First-principles data

amorphous SiO2 with 4.1 OH per nm², band of the C-H stretch of CH bonded to two C and Hf (5 modes per cell) at the reacting site after the step O-H* + (O)2Hf(C5H5)(NMe2)* → (O)3Hf(C5H5)* + HNMe2 (earlier: HfCp(NMe2)3 binds at O-H and loses NMe2 as HNMe2, then the grafted group loses NMe2 as HNMe2 to another O-H), 1.5 nm² cell by r2SCAN+rVV10 (remark: not checked against measurements; one small patch, and a learned potential made the glass; the product may have lower forms) => I_IR per cell (E ⊥ surface) 0.4 km/mol